formula; case; method; remark; total energy referenced to the AbA BcB-stacked structure (both at -2 V/nm) [meV per unit cell]; total energy referenced to the AbA BcB-stacked structure (both at -1 V/nm) [meV per unit cell]; total energy referenced to the AbA BcB-stacked structure (both at -0.4 V/nm) [meV per unit cell]; total energy referenced to the AbA BcB-stacked structure (both at 0 V/nm) [meV per unit cell]; total energy referenced to the AbA BcB-stacked structure (both at 0.4 V/nm) [meV per unit cell]; total energy referenced to the AbA BcB-stacked structure (both at 1 V/nm) [meV per unit cell]
bilayer of WSSe (Se-W-S from the bottom) on WSSe (S-W-Se from the bottom) midway between AbA BcB and AbA CaC stacking; stacking listed bottom to top, anions in uppercase, under an out-of-plane electric field D/ε0, positive pointing up, fixed atomic positions; r²SCAN+rVV10; not checked against measurements; 13.02; 12.85; 12.75; 12.68; 12.61; 12.50
a bilayer of MoSSe (S-Mo-Se from the bottom) on MoSSe (Se-Mo-S from the bottom) midway between AbA BcB and AbA CaC stacking; sites lettered from the bottom, anions in capitals, in an applied vertical field D/ε0, positive upward, atoms held fixed; rev-vdW-DF2; not checked against measurements; 18.47; 18.11; 17.89; 17.74; 17.59; 17.36